Calculated properties

compound; symmetry; functional; B0 [GPa]
brizziite (NaSbO3); -; DFT (r2SCAN); 85
SrCa2UN4; Fmm2; DFT (r2SCAN); 101
HfIr2Zn; Fm-3m; DFT (r2SCAN); 231
AgHg2InS4; I-42m; DFT (r2SCAN); 59
CaMgPt; Pnma; DFT (r2SCAN); 68
Rh2As; Fm-3m; DFT-PBEsol; 219
TaSbO5; C2/c; r²SCAN+rVV10; 229
ScTaGe; P4/nmm; DFT (r2SCAN); 127
BaCuO2(O2); P-1; r²SCAN+U; 48
Ca3Cu4Si4; Immm; DFT (r2SCAN); 86
TlPt2S3; P-3m1; DFT (r2SCAN); 35
BaCu(AsO4)F; P2_12_12_1; r²SCAN+U; 76